Simulation summary

compound & symmetry & functional & remark & highest zone-center phonon [cm-1] \\
\hline
Li4La7Sb5O24 & R3 & DFT (r2SCAN) & without LO-TO splitting & 702 \\